First-principles data

B1 N1 S2 Y4 in #10; DFT (PBEsol); ΘD (elastic) 474.7 K
BSiGeP in Cc; RPA@r2SCAN; ΔH_mix relative to BSi₂P (I4̄2d) and BGe₂P (I4̄2d) 1.922 meV/atom
Sc2ZnSb in Amm2, on the lattice of Y2ZnSb; r2SCAN meta-GGA; total EPC strength λ 0.451; average distance an electron travels between collisions at 300 K 3.167 nm
Ni6 Sb1 Si1 in #123; HSE06 hybrid DFT; mean atomic volume 11.4 A^3/atom
Mg1 Ti1 Zn2 in #225; DFT (PBEsol) (remark: doubtful: two programs disagree under PBEsol); room-temperature resistivity 16.3 uOhm cm
Mg1 N1 Zr3 in #47, -1.2% (100) biaxial strain; PET-OMAD-S (machine-learned potential); strain energy 3.414 meV/atom; ⟨σ∥⟩ (tension positive) -2.485 GPa
calcium triphosphide in #12; PET-OMat-S (machine-learned potential); mean atomic volume 20.7 A^3/atom
SnGeSi4 in Imm2; HSE06 hybrid DFT (remark: doubtful: it includes the strain energy of another functional's geometry); E_f 0.10 eV per atom